Co₅Se₈ (001) surface (space group F4̄3m, cubic), 4.8 Å thick film by DFT-LDA → calculated band-gap energy 0.0 eV
Ba₂SrTi₃O₉ (space group Cm, monoclinic) by GGA-PBEsol → lattice parameter along the a axis 5.612 Å, unit-cell parameter b 16.79 Å, c-axis length 3.947 Å
ScTi₂Ga₄ (101) surface (space group I4/mmm, tetragonal), 12.5 Å thick film by DFT-LDA → electronic DOS in a window of about ±0.2 eV centered on the Fermi energy 0.957 states/eV per atom
LaPtAuAl2 (space group P4/nmm), (100) surface, 8.7 Å film by r²SCAN → specific surface energy 1.3 J/m²
Y₃SnTe₂ (space group C2/c, monoclinic), I(Te) (site 2 of 2), 1 in every 12 substituted by DFT-LDA (remark: doubtful: it includes the strain energy of another functional's geometry) → ΔE_sub 0.7 eV
tantalum(IV) selenide (space group C2/m, monoclinic) by HSE12 → electronic DOS in a window of about ±0.4 eV centered on the Fermi energy 0.287 states/eV per atom
Ir₂PtCuAl₈ (space group P422, tetragonal), Va(Ir)⁰ (next to 8 Al and 2 Pt), 24-atom cell, μi = μi(pure element) by DFT-LDA (remark: doubtful: it includes the strain energy of another functional's geometry) → formation energy E_f 2.1 eV
TiPdIn, (10-10) film, about 8 Å thick, with Ga for the outermost In by r²SCAN → electronic DOS in a window of about ±0.2 eV centered on the Fermi energy 0.810 states/eV per atom
Sr₃MgP (space group Pm3̄m, cubic), Mg(Sr)⁰, 40-atom cell, μi = μi(pure element) by HSE (remark: doubtful: it includes the strain energy of another functional's geometry) → formation energy E_f 1.2 eV
SrGeN₂ (space group P2₁/c, monoclinic), Va(N)⁰ (3-fold site), 32-atom cell, μi = μi(pure element) by r²SCAN → formation energy E_f 2.4 eV
Ti₅Mo (space group P1̄, triclinic) by mTASK → calculated band-gap energy 0.0 eV
PtCuTe4 (space group P2/m), neutral Te vacancy (next to 1 Cu and 2 Pt), 48-atom cell, from the pure elements by SCAN+rVV10 (remark: doubtful: it includes the strain energy of another functional's geometry) → formation energy E_f 1.4 eV
Sc₅Ni₂Bi (space group I4/mcm, tetragonal), Scᵢ⁰, supercell of 32 atoms by MS0 → electronic DOS in a window of about ±0.4 eV centered on the Fermi energy 0.952 states/eV per atom
TaIrNiZn (100) surface (space group I4̄m2, tetragonal), 5.8 Å thick film by GGA-PBEsol → specific surface energy 2.7 J/m²
WCo₅ (101̄0) surface (space group P6̄2m, hexagonal), 11.3 Å thick film by GAM → electronic DOS in a window of about ±0.2 eV centered on the Fermi energy 1.244 states/eV per atom, spin polarization near the Fermi level -41.45 %, maximum atom-resolved spin moment 1.676 μB
TaRu₂RhAl₂ (space group P4mm, tetragonal) by r²SCAN → lattice parameter along the a axis 3.025 Å, c-axis length 18.56 Å
HfRh6Ge3P (space group P-6m2), neutral Hf-on-Ge antisite, 33-atom cell by HSE → electronic DOS in a window of about ±0.4 eV centered on the Fermi energy 0.317 states/eV per atom
Mg2Ru2Sn (space group P4/mbm), (100) surface, 9.9 Å film by SG4 → vacuum work function 3.8 eV
SrMg₅ (space group P4/mmm, tetragonal) by r²SCAN → electronic DOS in a window of about ±0.4 eV centered on the Fermi energy 0.466 states/eV per atom
YIrZn (100) surface (space group Cmcm, orthorhombic), 4.1 Å thick film by DFT-LDA → electronic DOS in a window of about ±0.2 eV centered on the Fermi energy 0.425 states/eV per atom
Cs₅Nb₂S₄Br₉ (space group Immm, orthorhombic), Va(Nb)⁰, supercell of 40 atoms by vdW-DF2 → net spin magnetic moment per cell 1.01 μB, maximum atom-resolved spin moment 0.320 μB
Ga₄Al₃AsSb₆ (space group P1, triclinic), Va(Ga)⁰ (site 3 of 4), supercell of 42 atoms by HSE (remark: doubtful: a hybrid seldom loses a moment, so this one has probably kept a false state from its start) → calculated energy gap between occupied and unoccupied states 0.000 eV, net spin magnetic moment per cell 0.000 μB, maximum atom-resolved spin moment 0.006 μB
Th₂NSbO, (100) slab, ca. 10 Å thick, outermost thorium exchanged for zirconium by GGA-PBEsol → vacuum work function 3.5 eV
PtPd₅As (space group P4/mmm, tetragonal), Ga(As), 1 in every 4 substituted by r²SCAN → ΔE_sub -0.3 eV